one In atom on free-standing nanoporous graphene with a F-terminated one-ring pore (6 C atoms removed, 6 rim atoms each bonded to one F), as adsorbed | r²SCAN+rVV10 | net atomic charge of In from Bader analysis 0.74 e | Hirshfeld magnetic moment of In 0.00 μ_B | net magnetic moment (spin) 0 μ_B | nearest-neighbor In–C distance 2.67 Å
an extra In atom in amorphous Si3N4, charge +2, mean over cells' lowest sites | DFT (r2SCAN) (remark: a learned potential made the glass; the guest binds to a flaw of the glass in some cells) | net atomic charge of In from Bader analysis 1.22 e | net magnetic moment (spin) 1 μ_B
bixbyite indium oxide (No. 206), pair made of a substitutional silicon impurity at the indium site and a substitutional silicon impurity at the indium site, charge state +2, at the In site coordinated by 6 O at 2.13–2.23 Å | DFT (r2SCAN) | q<sub>Bader</sub>(In) for one atom 5.2 Å from the defect center 1.95 e
gaseous trimethylindium (InMe3), In atom (bonded to 3 C), free molecule | r²SCAN on r²SCAN+rVV10 geometries | net Bader charge of the indium atom in the ground state 1.19 e | Bader charge of In with the core hole (hole charge included) 1.56 e
interstitial In in amorphous Al<sub>3</sub>O<sub>3</sub>N, net charge +2, mean of per-cell minimum-energy sites | DFT (r2SCAN) (remark: a learned potential made the glass) | net atomic charge of In from Bader analysis 1.29 e | net magnetic moment (spin) 1 μ_B
zincblende indium phosphide, phosphorus-on-indium antisite defect, charge 0, atom: In with 4 P at 2.52 to 2.58 Å, 4.1 Å from the defect | DFT (r2SCAN) | net Bader charge on In in the ground state 0.80 e | shift in the QTAIM atomic charge of In from its value in the defect-free crystal -0.02 e
tetragonal tungsten disilicide (No. 139), substitutional indium impurity at the silicon site | DFT (r2SCAN) | q<sub>Bader</sub>(In) 0.29 e | μ(In) 0.0 μ_B | Ω<sub>rel</sub> 9.2 Å3 | shortest In-Si interatomic distance 2.65 Å | shortest In-W interatomic distance 2.67 Å
one additional In atom in an amorphous borosilicate network with four B atoms per 15 Si atoms, q = +1, cell-to-cell mean | DFT (r2SCAN) (remark: the glass is a bond-switching model) | Bader charge of In at the migration saddle point 0.91 e | total magnetic moment at the transition state of migration 0 μ_B | shortest interatomic distance to In at the migration transition state 2.55 Å | deformation energy of the glass at the diffusion transition state 0.49 eV